Simulation summary

homogeneous gas reaction in which WH2Cl4 and AlH3 swap ligands to yield WH3Cl3 and AlH2Cl
functional: ωB97X-D3(BJ)
new W–H bond length in the first product: 1.66 angstrom
Mayer bond order of the new W-H bond in the first product: 0.89
Hirshfeld charge q(W) in the first product: 0.44 e
interatomic distance R(Al-Cl) of the newly created bond in the second product: 2.10 angstrom
BO_Mayer(Al–Cl) of the new bond in product 2: 1.18
Hirshfeld charge on Al in the second product: 0.52 e

the gas-phase protolysis WH(NH2)Cp2 + NH3 → W(NH2)2Cp2 + H2
functional: ωB97X-D3(BJ)
distance between the W and H atoms of the reacting bond in the first reactant: 1.70 angstrom
Mayer bond order (MBO) of the reactive W–H bond in the first reactant: 0.89
Hirshfeld atomic charge on tungsten in reactant 1: 0.31 e
internuclear distance of the reacting H–N bond in the second reactant: 1.01 angstrom
second-reactant Mayer bond order for the H–N bond that undergoes reaction: 1.00